When the recoil ejection of HfCl2 from the surface of amorphous HfO2 with 6.7 OH per nm², then modified (OH replaced by Cl: 3.3 per nm²) (kick along the outward normal to the group HfCl2 as a whole with ligands that it shared with its neighbours, which has 5 Hf-O and 2 Cl-Hf bonds to the surface and whose Hf lies 3.39 Å below the highest atom, 1.19 nm² cell at 0 K, one trajectory after a recoil of 19.18 eV, the departing fragment being the kicked atoms with any ligands that hung on them, less any that have broken away) is calculated with r2SCAN molecular dynamics (remark: may be off, as the trajectory didn't conserve energy well; a learned potential made the glass), the normal kinetic energy of the departing fragment at 14.8 fs is 16.04 eV, the normal kinetic energy of the departing fragment at 29.8 fs is 11.89 eV, the normal kinetic energy of the departing fragment at 46.3 fs is 8.87 eV, the normal kinetic energy of the departing fragment at 67.3 fs is 7.12 eV, the normal kinetic energy of the departing fragment at 88.3 fs is 6.43 eV and the normal kinetic energy of the departing fragment at 112.3 fs is 4.84 eV.
We ran r2SCAN molecular dynamics on the recoil ejection of SiI from the surface of Si(111), with one H on each top Si atom, then modified (H replaced by I: 7.8 per nm²) (kick along the outward normal to the group SiI as a whole, which has 3 Si-Si bonds to the surface and whose Si lies 2.45 Å below the highest atom, 1.15 nm² cell at 0 K, one trajectory after a recoil of 29.07 eV, the departing fragment being the kicked atoms with any ligands that hung on them, less any that have broken away) and found that its normal kinetic energy of the departing fragment at 64.35 fs is 21.21 eV, its normal kinetic energy of the departing fragment at 74.16 fs is 20.68 eV, its normal kinetic energy of the departing fragment at 121.66 fs is 1.64 eV and its normal kinetic energy of the departing fragment at 137.27 fs is 1.64 eV.